Calculated properties

Formula & Space group & Case & Theory & Calculated E$_g$ [eV] \\
\hline
tetragonal Zn$_3$Be$_2$SSe$_4$ & I-4m2 & - & GW (G₀W₀@r2SCAN) & 3.3 \\
Na2CdSiSeS3 & P2 & - & SOGGA11-X & 5.2 \\
monoclinic Sn$_2$TaS$_2$Se$_4$ & Cm & - & HSE06+D3(BJ) & 0.0 \\
rhombohedral Ag$_3$K$_2$FrSb$_2$ & R-3m & lattice parameters set to FrRb$_2$Ag$_3$Sb$_2$ values & HSE06 & 1.7 \\